Computed values

* NiGeOS (space group P4/nmm): PBEsol+SOC density of states within about 0.2 eV of the Fermi level 0.471 states/eV per atom